First-principles data

compound & symmetry & case & functional & remark & ΔE$_f$ [eV] \\
\hline
monoclinic SrHfP$_2$O$_8$ & C2/m & neutral missing oxygen atom (site 1 of 3), 36-atom cell, from the pure elements & BLYP & doubtful: it includes the strain energy of another functional's geometry & 4.2 \\
monoclinic In$_5$GaAs$_2$Sb$_4$ & Pm & neutral antimony interstitial, 24-atom cell, from the pure elements & PET-MAD-S 1.6 (machine-learned potential) & - & 0.8 \\
orthorhombic CdZnSeTe & I2$_1$2$_1$2$_1$ & neutral missing tellurium atom (site 1 of 2), 32-atom cell, from the pure elements & SG4 & - & 2.7 \\
K3NiO2 & P41212 & neutral H interstitial, 24-atom cell, from the pure elements & mBEEF & doubtful: it includes the strain energy of another functional's geometry & 0.2 \\
tetragonal AgCd$_2$AlSe$_4$ & I-42m & neutral missing selenium atom, 32-atom cell, from the pure elements & r2SCAN+rVV10 & - & 2.9 \\
CSi7 & P-4m2 & neutral C vacancy, 32-atom cell, C-rich & DFT (PBEsol) & - & 0.4 \\
monoclinic Ag$_2$Cu$_7$ & C2/m & neutral missing copper atom (next to 3 Ag and 9 Cu), 27-atom cell, Ag-rich & MACE-MPA-0 (machine-learned potential) & - & 1.0 \\
Ga$_6$Te$_4$SeS & - & neutral missing tellurium atom (site 4 of 4) in a sheet, 60-atom cell, from the pure elements & HSE06 hybrid DFT & - & 2.4 \\
tetragonal Cu$_6$MnWSe$_8$ & P-4m2 & neutral antisite selenium on the copper sublattice (site 2 of 3), 32-atom cell, from the pure elements & r2SCAN meta-GGA & - & 1.8 \\
orthorhombic Tl$_2$Cu$_2$SnSe$_4$ & Fmm2 & neutral antisite thallium on the tin sublattice, 36-atom cell, from the pure elements & HSE06 hybrid DFT & doubtful: it includes the strain energy of another functional's geometry & 1.4 \\
monoclinic In$_4$GaAl$_2$N$_7$ & Cm & neutral missing indium atom (site 4 of 4), 28-atom cell, from the pure elements & r2SCAN+rVV10 & - & 6.2 \\
orthorhombic Fe$_6$PtNi$_5$ & Cmmm & neutral missing iron atom (next to 4 Fe, 6 Ni and 2 Pt), 36-atom cell, from the pure elements & DFT (PBEsol) & - & 1.9 \\
orthorhombic Y$_2$ZnAl$_3$ & Fmmm & neutral missing yttrium atom (next to 8 Al, 2 Y and 4 Zn), 36-atom cell, from the pure elements & AM05 & doubtful: it includes the strain energy of another functional's geometry & 3.6 \\
Cr8Ru & I4/mmm & neutral Cr vacancy (8-fold site), 27-atom cell, Ru-rich & MACE-MPA-0 (machine-learned potential) & - & 2.9 \\
TaSi2C3 & Cm & neutral Si interstitial, 36-atom cell, from the pure elements & PET-OMAD-S (machine-learned potential) & - & 3.8 \\
orthorhombic InAlPAs & Pmm2 & neutral missing aluminum atom (next to 4 As), 32-atom cell, from the pure elements & r2SCAN meta-GGA & - & 4.5 \\
hexagonal Hf$_3$Ti$_7$Ga$_3$Sb$_3$ & P-62m & neutral antimony interstitial, 32-atom cell, from the pure elements & PET-OMAD-S (machine-learned potential) & - & 0.0 \\
MgCu2-type ZrFe$_2$ & - & neutral missing iron atom, 24-atom cell, Fe-rich & DFT (PBEsol) & - & 2.8 \\
monoclinic Mg$_3$Ga$_2$SnO$_8$ & Cm & neutral missing oxygen atom (site 2 of 8), 28-atom cell, from the pure elements & HSE06 hybrid DFT & - & 4.8 \\
monoclinic Hf$_6$TiC$_5$N$_2$ & Cm & neutral missing nitrogen atom (next to 3 Hf and 3 Ti), 42-atom cell, from the pure elements & DFT (PBEsol) & - & 2.6 \\
trigonal Ti$_6$CoS$_2$ & P31m & neutral antisite cobalt on the titanium sublattice (11-fold site), 27-atom cell, from the pure elements & SevenNet-l3i5 (machine-learned potential) & - & 0.6 \\
rhombohedral RbScIn$_2$Cl$_6$ & R3 & neutral antisite scandium on the indium sublattice (site 2 of 2), 40-atom cell, from the pure elements & DFT (PBEsol) & - & -1.1 \\
PdSe6Cl2 & P21/c & neutral Cl-on-Pd antisite, 36-atom cell, from the pure elements & PET-OMat-S (machine-learned potential) & doubtful: it includes the strain energy of another functional's geometry & 1.6 \\
Sc5N4 & R-3m & neutral Sc vacancy (site 3 of 3), 36-atom cell, N-rich & HSE06 hybrid DFT & doubtful: it includes the strain energy of another functional's geometry & 1.5 \\
trigonal Hf$_3$Rh$_2$In$_3$ & P31m & neutral antisite hafnium on the rhodium sublattice, 48-atom cell, from the pure elements & MACE-MPA-0 (machine-learned potential) & - & 2.9 \\
trigonal NbW$_2$MoCo$_8$ & P3m1 & neutral antisite molybdenum on the tungsten sublattice (next to 12 Co, 1 Mo and 3 W), 36-atom cell, from the pure elements & HSE06 hybrid DFT & doubtful: it includes the strain energy of another functional's geometry & 0.1 \\
hexagonal IrCu$_3$ & P6$_3$/mmc & neutral missing iridium atom, 24-atom cell, Cu-rich & optB88-vdW & doubtful: it includes the strain energy of another functional's geometry & 0.6 \\
tetragonal NiZnGa & P4$_2$/mmc & neutral antisite zinc on the nickel sublattice, 24-atom cell, from the pure elements & HSE06 hybrid DFT & doubtful: it includes the strain energy of another functional's geometry & 1.5 \\
tetragonal Co$_2$AgZn$_9$ & P4/mmm & neutral antisite silver on the cobalt sublattice, 48-atom cell, from the pure elements & PET-OMat-S (machine-learned potential) & - & 0.3 \\
CaOCl & - & neutral O vacancy in a sheet, 24-atom cell, from the pure elements & r2SCAN+D3(BJ)-ATM & doubtful: it includes the strain energy of another functional's geometry & 0.9 \\
double perovskite Ba$_2$CdTeO$_6$ & - & neutral missing oxygen atom, 30-atom cell, from the pure elements & HSE06 hybrid DFT & doubtful: it includes the strain energy of another functional's geometry & 3.5 \\
Mg2NiAg & Fm-3m & neutral Mg vacancy, 32-atom cell, from the pure elements & DFT (PBEsol) & - & 2.1 \\